{"formula": "amorphous SiO2 with 4.1 OH per nm²", "case": "RuO4 adsorbed on a full inhibitor layer of trimethoxy(phenyl)silane (bound by SiPh(OMe)3 + H* → SiC8H11O2* + CH4O; 2.1 per nm²), 1.45 nm² cell", "xc": "transition-state theory on rev-vdW-DF2//r2SCAN+rVV10", "remark": "not checked against measurements; one patch of a glass that a learned potential made; the slab has a lower form; with estimated vibrations", "Arrhenius parameter Ea of molecular desorption at 250 °C [eV]": 0.30, "decadic logarithm of the molecular desorption rate constant in s⁻¹ at 150 °C": 11.8, "decadic logarithm of the molecular desorption rate constant in s⁻¹ at 250 °C": 12.5, "decadic logarithm of the molecular desorption rate constant in s⁻¹ at 350 °C": 13.0}